Relaxed structures from a DFT study of Ag on Ga's site in Ga2O3 (C2/m); on the Ga site with 6 O at 1.94 to 2.07 Å

They can include metastable forms, forms that only their symmetry keeps from distorting, and reference structures, such as a clean host or a free molecule. Many lattices were held, and may come from another functional. Learned potentials proposed many of the starting structures, and made any amorphous part.

A supercell with the defect (1 Ag, 67 Ga and 102 O atoms, charge -2), relaxed in r2SCAN:
170
Lattice="-3.3507 -4.5598 -11.2842 -1.3888 -12.1593 5.641 -10.8679 6.0797 -5.6454" pbc="T T T"
Ga -13.504 1.561 -15.263
O -12.748 -1.947 -13.671
O -12.75 1.945 -13.677
O -13.066 -4.644 -13.463
Ga -10.217 -3.046 -12.96
Ga -10.211 -0.003 -12.921
O -9.181 -4.563 -12.67
O -9.195 -1.535 -12.686
Ag -13.353 -0.001 -12.697
Ga -13.419 -6.11 -12.297
Ga -13.399 -3.063 -12.313
O -5.386 -4.566 -11.656
O -11.5 -6.106 -11.633
O -11.471 -3.115 -11.603
O -11.313 -0.003 -11.463
O -13.574 -7.617 -10.911
O -7.429 -6.081 -10.947
O -13.574 -4.62 -10.914
O -7.459 -3.037 -10.945
O -13.535 -1.746 -10.853
Ga -11.647 -7.582 -10.256
Ga -5.574 -3.027 -10.26
Ga -11.675 -10.634 -10.23
Ga -5.54 -6.082 -10.235
Ga -11.663 -4.555 -10.229
Ga -11.703 -1.509 -10.244
Ga -11.706 1.51 -10.249
O -9.732 -7.587 -9.926
O -3.624 -6.078 -9.855
O -9.743 -4.58 -9.891
O -9.78 1.543 -9.853
O -9.772 -1.541 -9.849
Ga -8.772 -9.121 -9.623
Ga -8.732 -6.083 -9.612
Ga -8.772 -3.048 -9.608
Ga -8.811 0.004 -9.626
O -12.02 -12.158 -9.079
O -11.918 -9.085 -9.12
O -5.96 -7.623 -9.119
O -12.013 -6.079 -9.078
O -5.96 -4.538 -9.122
O -11.986 -3.061 -9.051
O -5.938 -1.51 -9.089
O -11.989 3.07 -9.058
O -12.097 0.001 -9.045
O -8.314 -12.166 -7.85
O -8.301 -9.123 -7.848
O -8.285 -6.083 -7.83
O -8.298 -3.042 -7.829
O -8.309 0.004 -7.846
Ga -5.456 -13.692 -7.304
Ga -5.446 -10.648 -7.309
Ga -11.599 -9.122 -7.322
Ga -5.519 -7.622 -7.33
Ga -11.566 -6.08 -7.302
Ga -5.514 -4.538 -7.332
Ga -11.549 -3.039 -7.289
Ga -5.444 -1.514 -7.318
Ga -11.568 0.004 -7.301
Ga -11.544 3.044 -7.296
O -4.458 -3.041 -7.055
O -4.467 -12.176 -7.005
O -10.578 -10.633 -7.045
O -4.463 -9.119 -7.045
O -10.572 -7.601 -7.022
O -4.693 -6.081 -7.008
O -10.562 -4.565 -6.99
O -10.569 -1.511 -6.986
O -10.562 1.517 -7.006
O -10.561 4.571 -6.986
Ga -8.695 -13.685 -6.697
Ga -8.686 -10.644 -6.694
Ga -8.683 -7.608 -6.679
Ga -8.668 -4.558 -6.668
Ga -2.525 -3.017 -6.675
Ga -8.664 -1.508 -6.682
Ga -8.657 1.527 -6.69
O -6.802 -13.678 -6.012
O -6.793 -10.652 -6.007
O -12.856 -9.049 -5.969
O -6.82 -7.64 -5.977
O -12.892 -6.043 -5.995
O -6.812 -4.519 -5.974
O -6.777 -1.511 -6.003
O -6.777 1.522 -6.017
O -8.858 -12.161 -5.295
O -8.857 -9.131 -5.288
O -8.828 -6.073 -5.283
O -8.848 -3.015 -5.27
O -2.695 -1.466 -5.287
O -8.831 0.01 -5.269
O -8.824 3.046 -5.305
O -2.666 -4.337 -5.212
Ga -6.961 -12.156 -4.61
Ga -6.965 -9.12 -4.599
Ga -13.056 -7.596 -4.601
Ga -6.921 -6.083 -4.609
Ga -6.956 -3.042 -4.588
Ga -6.927 -0.016 -4.613
Ga -6.944 3.038 -4.589
O -5.068 -15.182 -4.324
O -5.055 -12.165 -4.268
O -5.069 -9.133 -4.263
O -11.146 -7.564 -4.255
O -11.157 -4.54 -4.257
O -5.057 -3.039 -4.264
O -11.175 -1.501 -4.257
O -5.016 -0.022 -4.292
O -11.193 1.507 -4.311
O -5.022 -6.085 -4.249
Ga -4.048 -13.688 -3.952
Ga -4.052 -10.643 -3.984
Ga -10.179 -9.102 -3.972
Ga -4.024 -7.621 -4.01
Ga -10.148 -6.053 -3.971
Ga -4.019 -4.553 -4.01
Ga -10.174 -3.012 -3.96
Ga -4.025 -1.541 -3.992
Ga -10.149 3.005 -3.973
Ga -10.163 0.021 -3.948
O -7.187 1.487 -3.476
O -7.332 -10.64 -3.448
O -7.315 -7.593 -3.437
O -7.309 -4.569 -3.437
O -7.305 -1.523 -3.436
O -3.578 -13.595 -2.19
O -3.575 -10.618 -2.209
O -9.683 -9.104 -2.204
O -3.589 -7.603 -2.212
O -9.678 -6.077 -2.203
O -3.58 -4.558 -2.213
O -9.699 -3.054 -2.191
O -3.561 -1.526 -2.216
O -3.563 1.514 -2.215
Ga -6.843 -10.633 -1.681
Ga -6.831 -7.597 -1.669
Ga -6.821 -4.56 -1.671
Ga -6.825 -1.522 -1.663
O -5.849 -12.146 -1.386
O -5.84 -9.12 -1.385
O -5.834 -6.082 -1.378
O -11.957 -4.562 -1.393
O -5.824 -3.041 -1.384
Ga -3.927 -9.109 -1.053
Ga -3.926 -6.081 -1.07
Ga -3.913 -3.045 -1.058
Ga -3.927 -0.007 -1.058
Ga -3.935 -12.126 -1.034
Ga -10.039 -7.594 -1.039
Ga -10.045 -4.569 -1.036
O -2.031 -9.114 -0.351
O -8.152 -7.595 -0.351
O -2.046 -6.088 -0.36
O -8.152 -4.556 -0.371
O -2.026 -3.036 -0.363
O -4.092 -7.606 0.35
O -10.209 -6.078 0.336
O -4.097 -4.571 0.339
O -4.096 -10.624 0.354
Ga -2.197 -10.637 1.042
Ga -2.208 -7.601 1.043
Ga -2.217 -4.576 1.032
O -6.414 -9.119 1.351
O -6.405 -6.084 1.355
Ga -5.441 -10.648 1.657
Ga -5.423 -7.604 1.659
O -2.554 -12.15 2.203
O -2.568 -9.122 2.203
O -2.588 -6.092 2.204
Ga -2.085 -12.162 3.974
